RuCo4Cu9 in P-6m2, Ag substituting for Cu (site 4 of 5), 11.1% Ag; HSE06; density of states within about 0.4 eV of the Fermi level: 0.391 states/eV per atom; spin polarisation near the Fermi level: -34.45 %; net spin moment of the cell: 9.173 μB; largest spin moment on one atom: 2.224 μB
Hf3 Te2 in I4/mmm, S incorporated on the Te sublattice, dopant: S, 5.56%; SOGGA11; density of states within about 0.4 eV of the Fermi level: 0.546 states/eV per atom
Ru2Co5Ni3 in P3m1, Fe substituting for Co (next to 9 Co and 3 Ru), 6.67% Fe; PBEsol; density of states within about 0.4 eV of the Fermi level: 1.222 states/eV per atom; spin polarisation near the Fermi level: -28.81 %; net spin moment of the cell: 26.74 μB; largest spin moment on one atom: 1.918 μB
Ge1 Ni1 Y1 in Pnma, neutral vacancy on the Ge sublattice, 24 atoms per supercell; r²SCAN; density of states within about 0.4 eV of the Fermi level: 0.545 states/eV per atom
C1 Mo5 N7 Nb3 in Pm; r2SCAN+SOC; density of states within about 0.4 eV of the Fermi level: 0.288 states/eV per atom
Al5 Mo1 Nb1 Ti1 in P4/mmm; LDA; density of states within about 0.4 eV of the Fermi level: 0.633 states/eV per atom
Hf1 Ni6 Si4 in P-6m2, neutral vacancy on the Si sublattice (9-fold site), 33 atoms per supercell; HSE06 (remark: doubtful: the average over energy may be far from the value at the Fermi level itself, and can even change the other way); density of states within about 0.4 eV of the Fermi level: 0.352 states/eV per atom
Gd4 In1 Rh1 in F-43m, neutral Gd self-interstitial, 24 atoms per supercell; r²SCAN; density of states within about 0.4 eV of the Fermi level: 0.835 states/eV per atom; spin polarisation near the Fermi level: 6.25 %; net spin moment of the cell: 130.8 μB; largest spin moment on one atom: 7.624 μB
Cu1 In1 Pd2 in P3m1, Li incorporated on the Pd sublattice (next to 3 In and 9 Pd), dopant: Li, 5.56%; HSE06; density of states within about 0.4 eV of the Fermi level: 0.323 states/eV per atom
Y3Pd4Ga4 in C2/m, neutral Pd vacancy (6-fold site), 33-atom cell; PBEsol (remark: doubtful: the average over energy may be far from the value at the Fermi level itself, and can even change the other way); density of states within about 0.4 eV of the Fermi level: 0.569 states/eV per atom
Al2 C2 Cr3 Ta1 in P3m1, neutral O interstitial, 32 atoms per supercell; HSE06 (remark: doubtful: the average over energy may be far from the value at the Fermi level itself, and can even change the other way); density of states within about 0.4 eV of the Fermi level: 0.353 states/eV per atom
MgV4GaC2 in P-6m2, neutral C vacancy, 32-atom cell; r²SCAN; density of states within about 0.4 eV of the Fermi level: 0.719 states/eV per atom
As3 Bi1 La4 O4 Ti2 Zn2 in Fmm2; PBEsol; density of states within about 0.4 eV of the Fermi level: 0.532 states/eV per atom; energy of mixing from La2TiZnAs2O2 and La2TiZnBi2O2 in the P-4m2 structure: 8.754 meV/atom
AlB2-type TiB2 in P6/mmm; LDA; density of states within about 0.4 eV of the Fermi level: 0.142 states/eV per atom
Co7 Nb4 Ti2 in R3m; PBEsol; density of states within about 0.4 eV of the Fermi level: 1.255 states/eV per atom; spin polarisation near the Fermi level: -5.40 %; largest spin moment on one atom: 0.746 μB
Ga1 Ni1 Pd1 Sc1 in F-43m, Hf incorporated on the Sc sublattice, sublattice concentration 1/8; r2SCAN+SOC; density of states within about 0.4 eV of the Fermi level: 0.559 states/eV per atom
Ta5 Ti1 W6 in C2/m, neutral vacancy on the W sublattice (next to 6 Ta and 2 Ti), 24 atoms per supercell; r²SCAN; density of states within about 0.4 eV of the Fermi level: 0.961 states/eV per atom
Ta2V3W in R-3m; PBEsol (remark: doubtful: the average over energy may be far from the value at the Fermi level itself, and can even change the other way); density of states within about 0.4 eV of the Fermi level: 0.727 states/eV per atom
C4 Nb2 Si1 Ti1 in P3m1, neutral vacancy on the Nb sublattice (site 1 of 2), 32 atoms per supercell; revTPSS; density of states within about 0.4 eV of the Fermi level: 0.336 states/eV per atom
rock-salt InP in Fm-3m, Zr substituting for In, 1 in 16; r²SCAN; density of states within about 0.4 eV of the Fermi level: 0.402 states/eV per atom
Ge2 Si5 Sn5 in P3m1, Al incorporated on the Si sublattice (site 5 of 5), sublattice concentration 1/15; LDA; density of states within about 0.4 eV of the Fermi level: 0.091 states/eV per atom
P3 V5 in P63/mcm, neutral vacancy on the vanadium sublattice (15-fold site), 32 atoms per supercell; LDA; density of states within about 0.4 eV of the Fermi level: 0.904 states/eV per atom
Pt2 S3 Se1 in P3m1; rVV10; density of states within about 0.4 eV of the Fermi level: 0.194 states/eV per atom
SrYPd2 in Pm; r²SCAN; density of states within about 0.4 eV of the Fermi level: 0.505 states/eV per atom; energy of mixing from YPd and SrPd in the Cmcm structure: 61.65 meV/atom
Sr2Ir4SnSb3 in C222, Ge substituting for Sb (5-fold site), 1 in 9; HSE06; density of states within about 0.4 eV of the Fermi level: 0.385 states/eV per atom
famatinite (Cu3SbS4), Cd incorporated on the Sb sublattice, sublattice concentration 1/4; optB88-vdW; density of states within about 0.4 eV of the Fermi level: 0.466 states/eV per atom
Ag5 Se1 in P-62m, neutral vacancy on the Se sublattice, 36 atoms per supercell; HSE12s; density of states within about 0.4 eV of the Fermi level: 0.165 states/eV per atom
Nb3CN2 in R32; HISS; density of states within about 0.4 eV of the Fermi level: 0.276 states/eV per atom
Al1 As3 Ga5 N3 in P31m; HSE06; density of states within about 0.4 eV of the Fermi level: 0.074 states/eV per atom
Hf2Al2Si2C5 in R3m, Cd substituting for Al (3-fold site), 1 in 8; PBEsol; density of states within about 0.4 eV of the Fermi level: 0.153 states/eV per atom
FeAl6 in Cmcm, Mn substituting for Fe, 1 in 4; HSE06; density of states within about 0.4 eV of the Fermi level: 0.236 states/eV per atom
Ca1 Se2 Y1 in R-3m, Cl incorporated on the Se sublattice, sublattice concentration 1/14; LDA; density of states within about 0.4 eV of the Fermi level: 0.383 states/eV per atom